First-principles data

PtCu2Zn (space group #123) / r2SCAN+rVV10 / density: 12.65 g/cm³ / energy above competing phases: -15 meV/atom / cohesive energy: 4.35 eV/atom / states at Fermi level: 0.19 per eV per atom
HfSnS3 (space group #62) / HSE06 / calculated least direct gap: 1.67 eV
Tl2Ge4S5 (space group P21/c) / vdW-DF3-opt2 / density: 5.63 g/cm³
B37N35 (space group #6) / r2SCAN+rVV10, harmonic / lowest optical phonon at Γ (negative if imaginary) by r2SCAN: 93 cm⁻¹ / highest phonon at Γ without the LO shift by r2SCAN: 1507 cm⁻¹ / lowest phonon among the waves that double the cell (negative if imaginary) by r2SCAN: 40 cm⁻¹ / most imaginary phonon (negative, or 0 if there is none) by r2SCAN: 0 cm⁻¹ / top of the phonon spectrum by r2SCAN: 1601 cm⁻¹ / mean phonon frequency by r2SCAN: 831 cm⁻¹
TiMoAl2Si2 (space group #51) / r2SCAN / energy of formation: -0.4 eV per atom
BeS (space group R3m) / r2SCAN / density: 2.36 g/cm³ / energy above competing phases: 6 meV/atom / cohesive energy: 4.59 eV/atom [experimental value: BeS (F-43m): cohesive energy = 824 kJ/mol (heats of formation); BeS (ZnS type, F-43m): density = 2.36 g/cm³]
Ni12Cu2Al13Ge2 (space group #83), (130) surface, no spin / r2SCAN / work function: 4.8 eV
Cu2Ti2O5 (space group #2) / r2SCAN / shear modulus: 22 GPa / Young's modulus: 58 GPa
LuSbBr3 (space group #147) / r2SCAN+rVV10 / density: 5.24 g/cm³ / energy above competing phases: 19 meV/atom / cohesive energy: 3.97 eV/atom
cadmium thiogallate (CdGa2S4) / r2SCAN+rVV10 / density: 4.03 g/cm³ / energy above competing phases: -30 meV/atom / cohesive energy: 3.66 eV/atom [experimental value: density = 4.03 g/cm³ (defect chalcopyrite)]
B2 RhIn, (211) surface / r2SCAN+rVV10 / work function: 4.6 eV
CuZn2GaTe4 (space group #121), point defect H_i / r2SCAN, against HSE06's band edges / defect's donor level, below the conduction-band bottom: 0.89 eV / defect's acceptor level, above the valence-band top: 0.80 eV / defect's deepest level, from the nearer band edge: 0.80 eV / formation energy of interstitial H⁺ at the valence-band top: 1.24 eV
K2In(HF2)S2 (space group #20) / r2SCAN+rVV10 / shear modulus: 20 GPa / Young's modulus: 51 GPa
TiVTe4 (space group #10) / r2SCAN+D4 / bulk modulus: 30 GPa
Sc7Si6S (space group Pmmn) / r2SCAN / volume: 18 Å³ per atom
LiAlNb2Se4Cl3 (space group R3) / optB86b-vdW / exfoliation energy: 12.1 meV/Å²
Pd4Te (space group #43) / r2SCAN / net moment: 0.0 μB per atom
Y3Ge5Br (space group #63) / r2SCAN+rVV10 / energy of formation: -0.9 eV per atom
3C-SiC (space group F-43m), (110) surface, slab: large / the study of adsorption in HSE06+D4 (starting from r2SCAN's structures) (remark: at this coverage) / adsorption energy of H by HSE06+D4: -1.10 eV
CoAu7As16 (space group P1) / r2SCAN / density: 8.34 g/cm³ / energy above competing phases: 77 meV/atom / cohesive energy: 3.11 eV/atom / states at Fermi level: 0.21 per eV per atom
ZnScInSnO6 (space group #146), (01-12) surface / r2SCAN (remark: may be polar) / surface energy: 1.4 J/m²
KZr3O2N2 (space group R-3m) / r2SCAN / shear modulus: 92 GPa / Young's modulus: 231 GPa
Sc3Se4 (space group #65) / r2SCAN / density: 4.70 g/cm³ / energy above competing phases: -9 meV/atom / cohesive energy: 5.13 eV/atom / states at Fermi level: 0.29 per eV per atom
Pd3Te2 (space group #155) / LDA / shear modulus: 37 GPa / Young's modulus: 100 GPa
boron subphosphide (space group #166) / r2SCAN / energy of formation: -0.3 eV per atom [experimental value: formation enthalpy = -129.7 kJ/mol (298 K, from white phosphorus; uncertainty up to 25 kcal/mol; assumed Debye temperature used, vapour equilibrium)]
Ni2Ir3B3 (space group #44) / r2SCAN / density: 14.60 g/cm³ / energy above competing phases: 102 meV/atom / cohesive energy: 6.31 eV/atom / states at Fermi level: 0.51 per eV per atom
Ba2XeO6 (space group #164) / r2SCAN+rVV10 / bulk modulus: 81 GPa
Al3O4(OH) (space group #9), compare: mixture / LDA / volume in LDA: 7.79 Å³ per atom / formation energy in LDA: -3.057 eV per atom
Ba6Al2O9 (space group #87) / r2SCAN+rVV10 / volume: 17 Å³ per atom
PrCuAl3 (space group I4mm), (100) surface / r2SCAN / surface energy: 1.4 J/m²
CuAlTe2 (space group P-4m2) / HSE06 / calculated least direct gap: 1.68 eV / calculated band gap with spin-orbit coupling: 1.45 eV [experimental value: CuAlTe2 (I-42d): band gap = 2.06 eV; CuAlTe2 (chalcopyrite, I-42d): band gap = 2.06 eV (300 K)]
Nd8V7SiO32 (space group #25) / HSE06 (remark: 4f levels left out) / calculated band gap: 1.0 eV